Computed values

1. MoO2F2* dissociation to MoOF2* + O* on Zn/Mo(110) with 14.3 Zn atoms/nm², 1.12 nm² cell: optB88-vdW//rev-vdW-DF2 (remark: the same calculation in rev-vdW-DF2 missed its lab check on clean surfaces' barriers; the barrier may be too high, as the path starts above the reactants' lowest state; the clean surface was searched harder than the layer) ΔETS relative to the clean surface (gas-phase reference for both) 4.10 eV
2. reaction RuCp2* → Ru(Cp)* + (Cp)* on Ru(10-15) precovered with 8.9 CO per nm², 1.69 nm² cell: r2SCAN+rVV10//rev-vdW-DF2 (remark: the same calculation in rev-vdW-DF2 missed its lab check on clean surfaces' barriers; the saddle has no imaginary mode on a rigid slab) ΔETS relative to the clean surface (gas-phase reference for both) 2.46 eV